amorphous InGaO_x (In/Ga = 1/1), O atom (bonded to 3 In and 1 Ga; 2.70 Å from the defect) at interstitial H (charge +1; as a hydroxyl; nearest metals Ga at 2.4 Å, In at 2.6 Å, Ga at 2.9 Å, In at 3.0 Å and In at 3.2 Å)
functional: LAK on r²SCAN geometries
remark: such values missed their lab check; a learned potential made the glass
¹⁷O QCC (C_Q): -2.94 MHz

monoclinic HfO₂, Mo interstitial (Moᵢ), charge -1, spin 1/2, about C1 symmetry, nucleus: Hf with 7 O at 2.03 to 2.26 Å, 3.59 Å from the atom with the most spin
functional: DD-PBE0 on HSE06 geometries
spin density integrated over the atom's Voronoi cell: 0.005 electrons

amorphous Ga2O3, Ga atom (bonded to 4 O; 2.66 Å from the defect) at an O vacancy (charge +2; the missing O was bonded to 3 Ga; nearest metals Ga at 1.9 Å, Ga at 2.0 Å, Ga at 2.1 Å, Ga at 2.7 Å and Ga at 2.9 Å)
functional: HSE06 on r²SCAN geometries
remark: such values missed their lab check; a learned potential made the glass
⁷¹Ga quadrupolar coupling constant C_Q: -16.7 MHz

Ir(acac) adsorbed on Ir(111), acac: acetylacetonate
functional: optB88-vdW//rev-vdW-DF2
remark: the same calculation in rev-vdW-DF2 missed its lab check
formation energy relative to Ir(s), CH₄(g), H₂O(g) and H₂(g): 5.30 eV